First-principles data

PBEsol on HSE06 geometries predicts that F on C's site next to Si on C's site in 4H-SiC in P63mc (4H polytype, charge 0, spin 1/2, on the quasi-cubic site of C and the quasi-cubic site of C, about C1 symmetry, nucleus: Si with 4 C at 1.85 to 1.90 Å, 2.97 Å from the atom with the most spin) (remark: the isotropic part lacks core polarization) has an isotropic HFCC of ²⁹Si of -24.1 MHz and an axial component b of the ²⁹Si hyperfine tensor (A∥ = a + 2b) of -0.84 MHz.
DD-PBE0 on HSE06 geometries predicts that Au on Si's site next to Te on Si's site in diamond cubic Si in Fd-3m (charge 0, spin 1/2, about Cs symmetry, nucleus: Si with 4 Si at 2.36 to 2.37 Å, 3.81 Å from the atom with the most spin, mean of 2 alike) (remark: the isotropic part lacks core polarization) has an isotropic HFCC of ²⁹Si of -20.1 MHz and an axial component b of the ²⁹Si hyperfine tensor (A∥ = a + 2b) of -3.79 MHz.